Computed values

Bi2Sb2SeS2Te3, 2D form
functional: hybrid DFT (HSE06)
remark: doubtful: it includes the strain energy of another functional's geometry
ΔE_mix vs. isostructural 2D Bi2Sb2Se3Te3 and 2D Bi2Sb2S3Te3: -2.960 meV atom⁻¹